Simulation summary

compound; symmetry; system; method; surface energy γ [J/m²]
ZrPd2Si2; Cmc21; (010) surface, 11.2 Å film; PET-OMAD-S (machine-learned potential); 1.93